{"compound": "orthorhombic GaPSe4", "space_group": "C2221, orthorhombic", "method": "r²SCAN+rVV10 shifted to the HSE06 gap", "theoretical absorption edge offset above E_g [eV]": 0.58, "direct absorption edge (α = 10 μm⁻¹) [eV]": 2.96, "coefficient of direct absorption for 589 nm light [per μm]": 0.00, "ideal solar cell efficiency for a 0.5 μm thick absorber with direct absorption only [%]": 9.0}
{"compound": "orthorhombic Cs2U2Te5", "space_group": "Cmce, orthorhombic", "method": "r²SCAN+rVV10", "magnetisation μ_0M [T]": 0.14, "spin polarization of the density of states at the Fermi level [%]": 82}
{"compound": "L10 CoPt", "method": "r2SCAN", "remark": "metallic, and in good metals electrons carry most of the heat", "PBEsol Wiedemann-Franz electronic thermal conductivity κ_el at 300 K [W m⁻¹ K⁻¹]": 190, "K/G": 2.34, "longitudinal elastic wave velocity (v_l) [km/s]": 4.78, "shear sound velocity [km/s]": 2.49, "Debye sound velocity v_D [km/s]": 2.79, "Debye temperature T_D [K]": 350, "lower limit of lattice thermal conductivity [W m⁻¹ K⁻¹]": 0.97}
{"compound": "rhombohedral Na4ThNp3S8", "space_group": "R-3m, rhombohedral", "method": "r2SCAN", "N(E_F) with SOC [per eV per atom]": 0.32}